ruthenium thermal ALD on the Ru(10-15) surface by alternating Ru(DMBD)(CO)3 and H2O pulses, doses: 10 Pa for 2 s then 100 Pa for 10 s, with 5 s purges, dmbd: 2,3-dimethylbutadiene / a mean-field microkinetic model on rev-vdW-DF2 (worse than guessing on published processes) (remark: this model missed its lab check; every site acts as a step edge in the model; the model has no sink for the precursor's carbon, so any that stays limits growth; self-limited growth) / net areal density of Ru atoms added per cycle at 200 °C: 1.1 atoms/nm² / net areal density of Ru atoms added per cycle at 300 °C: 4.3 atoms/nm² / net areal density of Ru atoms added per cycle at 400 °C: 4.5 atoms/nm²
thermal atomic layer deposition of RuSi from sequential pulses of Ru3(CO)12 and then SiH3CH3 on the Ru/Si-terminated (110) surface of CsCl-type RuSi, doses: 10 Pa for 2 s then 100 Pa for 10 s, with 5 s purges / a mean-field microkinetic model on optB88-vdW//rev-vdW-DF2 (worse than guessing on published processes) (remark: this model missed its lab check; growth from the precursor alone may be false; the model has no sink for the precursor's carbon, so any that stays limits growth; saturation is unsure, as dense layers rebuild the surface; no growth of RuSi, with solid C favoured; that may be false, as this functional puts deposition too far uphill) / net areal density of Ru atoms added per cycle at 300 °C: 0.00 atoms/nm² / net areal density of Si atoms added per cycle at 300 °C: 0.00 atoms/nm² / net areal density of Ru atoms added per cycle at 400 °C: 0.00 atoms/nm² / net areal density of Si atoms added per cycle at 400 °C: 0.00 atoms/nm²